{"compound": "CrMn2Ni", "space_group": "Fm-3m, cubic", "system": "biaxially strained by +1.2% in the (001) plane", "method": "DFT-LDA", "remark": "doubtful", "volume [Å³/atom]": 11}
{"compound": "MgPb3Sn2S6", "space_group": "P3m1", "method": "r2SCAN meta-GGA", "volume [Å³/atom]": 24}
{"compound": "tetragonal barium molybdate", "method": "DFT (PBEsol)", "highest zone-centre vibration of the computed cell [cm⁻¹]": 892.5}
{"compound": "PtRh4Au4", "space_group": "I4/mmm", "method": "PBEsol+DMFT", "largest lasting moment of a d shell in the paramagnet [μB]": 0.338, "largest instantaneous moment of a d shell [μB]": 1.298, "mass enhancement of the quasiparticles": 1.342}
{"compound": "InSbSeTe2", "space_group": "C2/m, monoclinic", "method": "HSE12s", "calculated band gap [eV]": 0.3}
{"compound": "CsLiMnTe2", "space_group": "I-4m2", "method": "LC-ωPBE", "remark": "not the ground state", "net moment [μB/atom]": 1.0}
{"compound": "Hg3MgS2Se2", "space_group": "Fmm2, orthorhombic", "method": "DFT (PBEsol)", "remark": "doubtful: the gap is so narrow that the bands may be crossed or inverted", "calculated band gap [eV]": 0.1}
{"compound": "F2HNa3", "space_group": "Immm, orthorhombic", "system": "-0.8% uniaxial deformation along [001]", "method": "DFT (PBEsol)", "volume [Å³/atom]": 13}
{"compound": "ordered GaP0.8Sb0.2", "space_group": "I-4m2, tetragonal", "method": "HSE06 hybrid DFT", "calculated smallest direct gap [eV]": 1.466}
{"compound": "Se2Sr3Te", "space_group": "P-3m1, trigonal", "method": "PET-OMAD-S (machine-learned potential)", "bulk modulus [GPa]": 41}
{"compound": "reidite (zirconium silicate)", "space_group": "I4_1/a, tetragonal", "observed": "ZrSiO4 (zircon, I41/amd): bulk modulus = 225 GPa", "method": "PET-OMAD-S (machine-learned potential)", "bulk modulus [GPa]": 235}
{"compound": "Cd4SSe2Te3Zn2", "space_group": "P1, triclinic", "system": "biaxially strained by +1% in the (100) plane", "method": "r2SCAN meta-GGA", "volume [Å³/atom]": 29}
{"compound": "bismuth scandate", "space_group": "R3c, rhombohedral", "method": "r2SCAN meta-GGA", "remark": "without LO-TO splitting", "top optical phonon [cm-1]": 668}
{"compound": "CrH6Na3", "space_group": "R-3, rhombohedral", "method": "DFT (PBEsol)", "lowest optical phonon at the zone centre (negative if imaginary) [cm⁻¹]": 52.92}
{"compound": "Al6CoNi2PtRu2", "space_group": "I4mm, tetragonal", "method": "SCAN", "density of states within about 0.4 eV of the Fermi level [states/eV per atom]": 0.306, "spin polarisation near the Fermi level [%]": 10.88, "largest spin moment on one atom [μB]": 1.249}
{"compound": "CLaSn", "space_group": "P4/nmm, tetragonal", "method": "HSE06 hybrid DFT", "calculated band gap [eV]": 0.0}